First-principles data

HSE06@PBE run on ZrHfGe2O8 (P2) finished: calculated E_g = 4.87 eV
DFT-r2SCAN run on Ge5Si (Imm2), +1% biaxial strain in the (001) plane finished: calculated E_g = 0.50 eV